Formula & Space group & System & Functional & Remark & Result \\
\hline
atomic O adsorbed on hydroxylated monoclinic HfO2(-111), with 2.3 terminal OH and 2.3 bridging OH per nm² & - & coverage 0.76 per nm² & RPA+rSE@PBEsol//r²SCAN+rVV10 & not checked against measurements & energy of adsorption, negative when adsorption is favorable -2.46 eV \\
amorphous InGaZnO$_4$ cooled from the melt at 270 K/ps & - & Zn atom (bonded to 4 O; to 5 O without the defect; 2.36 Å from the defect) at an O vacancy holding one H (charge -1; as H on metal; the missing O was bonded to 1 In and 3 Zn; nearest metals In at 1.6 Å, In at 1.8 Å, Zn at 2.0 Å, Zn at 3.6 Å and In at 3.9 Å) & LAK on r²SCAN geometries & such values missed their lab check; a learned potential made the glass; metals trap two of the electrons, and in HSE06 such forms are almost never as stable as charge +1; includes a lasting rearrangement of the glass & ⁶⁷Zn quadrupole coupling constant (C_Q) 25.7 MHz \\
(0001) face of beta-Si$_3$N$_4$ carrying 6.0 NH$_2$ sites and 6.0 NH sites per nm² & - & band of the N-H stretch of hydrogen-bonded NH bonded to two Si (one mode per cell) at the reacting site after the step N-HfCl3* + NH3 → N-HfCl2(NH2)* + HCl (earlier: HfCl4 binds at N-H and loses Cl as HCl), 1.5 nm² cell & DFT (PBEsol) & the product may have lower forms & average length of the bonds undergoing the stretching vibration 1.057 Å \\
Al3Lu & Pm-3m & 0.2 at.% excess Al & RPBE + transition-state theory with r²SCAN vibrations & the same calculation in r2SCAN missed its lab check on diffusion in compounds; a lower path may exist & Arrhenius activation energy of the Lu net-transport diffusion coefficient (not the tracer one) at 300 °C 3.08 eV; log₁₀(D / cm² s⁻¹) for net Lu transport at 100 °C (non-tracer) -42.9; log₁₀(D / cm² s⁻¹) for net Lu transport at 300 °C (non-tracer) -28.5; log₁₀(D / cm² s⁻¹) for net Lu transport at 400 °C (non-tracer) -24.5 \\
a-In–Ga–Zn–O with cation ratio In:Ga:Zn = 3:2:1 & - & Zn atom (bonded to 4 O; 3.45 Å from the defect) at an O vacancy holding one H (charge +1; as H on metal; the missing O was bonded to 2 In, 1 Ga and 1 Zn; nearest metals Ga at 1.9 Å, Zn at 2.5 Å, In at 2.7 Å, In at 3.1 Å and In at 3.6 Å) & r2SCAN meta-GGA & not checked against measurements; a learned potential made the glass; without the cell's charged background, about 0.2 eV higher per unit of positive charge; with the core hole its sign may differ & initial-state ΔBE(Zn 1s) vs. the Zn mean in the defect-free film 0.13 eV; initial-state contribution to the Zn 1s binding energy shift, referenced to the same atom with no defect present 0.03 eV \\
amorphous Ga-Zn oxide (Ga:Zn = 2:1) & - & Ga atom (neighbours O at 1.79, 1.84 and 1.85 Å; H at 1.60 Å; nearest metal Ga at 2.83 Å; 1.6 Å from the defect) at interstitial H (charge -1; as H on metal; nearest metals Ga at 1.6 Å, Zn at 1.8 Å, Ga at 2.9 Å, Ga at 3.2 Å and Zn at 3.2 Å) & r2SCAN meta-GGA & such values missed their lab check; a learned potential made the glass; usually not the lowest form at this charge; includes a lasting rearrangement of the glass & quadrupole interaction constant C_Q of the ⁷¹Ga nucleus -9.8 MHz; EFG asymmetry parameter η 0.55 \\
Si0.5Ge0.5(100)-(2×1), with one H on each dimer atom, after replacing 6.5 H per nm² by F & - & 1.23 nm² cell & rev-vdW-DF2//r²SCAN+rVV10 & a rebuilt layer, which a real surface needn't reach; one random arrangement of the alloy; r2SCAN+rVV10 missed its lab check on level shifts & E$_{vac}$(modified) − E$_{vac}$(unmodified), each relative to the potential deep in the slab 1.02 eV \\
one Pt atom on freestanding graphene containing a 55-77 Stone-Wales defect & - & - & rev-vdW-DF2 on r²SCAN+rVV10 geometries & not checked against measurements; assumes that the spin changes freely & penetration barrier through the sheet from the landing site 4.11 eV \\
α-quartz SiO2 & P3221 & Fe on Si's site, charge +1, spin 3/2, about C2 symmetry, nucleus: Si with 4 O at 1.59 to 1.66 Å, 3.21 Å from the atom with the most spin, mean of 2 alike & r²SCAN on HSE06 geometries & - & ∫(ρ↑ − ρ↓) dV over the atom's Voronoi cell 0.015 electrons \\
tetragonal WSi$_2$ & I4/mmm & vacancy-assisted Ni migration, on W's site, paired with a vacancy of W, rich limits set by the pure elements or spontaneous vacancies, ignoring other compounds & optB86b-vdW on r²SCAN geometries & the same calculation in r2SCAN missed its lab check; may not be converged with the cell's size; an upper bound; diffusion in real samples may be far faster & diffusion activation energy at the equilibrium vacancy concentration under W-rich conditions 9.00 eV; diffusion activation energy at the equilibrium vacancy concentration under Si-rich conditions 8.08 eV \\
amorphous In-Ga-Zn oxide (In:Ga:Zn = 3:1:2) & - & O atom (bonded to 3 In and 1 Zn at 2.00 to 2.24 Å), defect-free, quenched sample 1 & LAK on r²SCAN geometries & such values missed their lab check; a learned potential made the glass & ¹⁷O C_Q 1.63 MHz \\
RhBe & Pm-3m & - & TASK & not checked against measurements & total Fermi surface area, summed over both spins 55.1 Å⁻²; average carrier speed at the Fermi level 9.35 ×10⁵ m/s; g(E$_F$), electronic density of states per atom at the Fermi level 0.568 states/(eV atom) \\
zirconium-doped R3m InGaZnO$_4$ with a dopant concentration of 3.1×10²¹ cm⁻³ (25% of the gallium sites) & - & crystal with Ga and Zn in separate layers, periodic array of neutral dopants, at the undoped r2SCAN lattice, no spin-orbit coupling & HSE06 on r²SCAN geometries & not checked against measurements & rms electron–impurity matrix element times supercell volume at momentum transfer 1.12 Å⁻¹, 2.69 eV from the band edge 70 eV Å³ \\
electron-impact ion-pair formation from gas-phase CF$_2$I$_2$ giving CFI$_2$⁺ and F⁻ & - & - & PBE0-D3(BJ)//ωB97X-D3(BJ) & not checked against measurements & thermodynamic threshold energy at 0 K 9.06 eV \\
SiH2I2 adsorbed on bare Co(0001) & - & coverage 1.19 per nm², intact & r²SCAN+rVV10 & at best metastable, as a reacted form is lower in r2SCAN+rVV10 & shortest I-Co bond length between adsorbate and surface 2.68 Å; largest change in I–Si bond distance upon adsorption 0.099 Å; largest change in Si–H bond distance upon adsorption 0.010 Å \\
Si(111), with one H on each top Si atom & - & etch step (*Si)GeH3 + HCl(g) → *SiH + GeH3Cl(g) (HCl breaking the last Ge-Si back bond), 1.15 nm² cell & r²SCAN+rVV10 & this method missed its lab check on barriers & activation energy from the adsorbed state 1.60 eV; energy of the TS referenced to the separated reactants 1.46 eV; reverse barrier from the adsorbed products 1.81 eV; overall energy barrier, desorption included (largest energy rise from any state to any later state) 1.60 eV \\